Computed values

bixbyite In2O3 (space group Ia-3, No. 206), complex of Mg at the In position and Sn at the In position, 0 charge state, on two indium sites, one coordinated by 6 O at 2.13 to 2.23 Å and the other by 6 O at 2.18 Å by r2SCAN (remark: such values missed their lab check) -> initial-state ΔEB(O 1s), defective minus perfect crystal, for a single atom 3.6 Å from the defect centre (lower signed value of 2 site types there) -0.55 eV, initial-state ΔEB(O 1s) w.r.t. perfect crystal (avg. of 2 atoms at r = 3.6 Å from defect center, higher-valued of 2 site types at this r) 0.33 eV
monoclinic HfO2 (space group P2_1/c, No. 14), complex of Lu at the Hf position and a Cu interstitial, charge state +2 by r2SCAN (remark: such values missed their lab check) -> initial-state O 1s BE shift vs. pristine bulk (one atom, 4.7 Å from defect center) 0.61 eV, initial-state O 1s BE shift vs. pristine bulk (one atom, 5.2 Å from defect center) 0.58 eV
cubic Y2O3 (space group Ia-3, No. 206), complex of Ca at the Y position and Zr at the Y position, q = 0, Y sites with Y–O = 2.28 Å (×6) and Y–O = 2.25–2.33 Å (×6), respectively by r2SCAN (remark: such values missed their lab check) -> initial-state O 1s BE shift vs. pristine bulk (one atom, 3.2 Å from defect center) 0.35 eV, initial-state O 1s BE shift vs. pristine bulk (one atom, 3.8 Å from defect center) 0.33 eV, average change in oxygen 1s binding energy from its perfect-crystal value for 2 atoms 3.9 Å from the defect center (initial-state approximation) -0.34 eV
monoclinic ZrO2 (space group P2_1/c, No. 14), complex of Ga at the Zr position and Hf at the Zr position, charge state -1 by r2SCAN (remark: such values missed their lab check) -> initial-state O 1s BE shift vs. pristine bulk (one atom, 3.0 Å from defect center) -0.14 eV, initial-state O 1s BE shift vs. pristine bulk (one atom, 3.1 Å from defect center) -0.36 eV, initial-state ΔEB(O 1s), defective minus perfect crystal, for a single atom 3.3 Å from the defect centre (lower signed value of 2 site types there) -0.25 eV, O 1s BE shift vs. defect-free bulk in the initial-state approximation (single atom 3.3 Å from the defect centre, higher-valued of 2 environments at this distance) -0.14 eV, initial-state O 1s BE shift vs. pristine bulk (one atom, 3.7 Å from defect center) -0.16 eV, initial-state O 1s BE shift vs. pristine bulk (one atom, 4.2 Å from defect center) -0.73 eV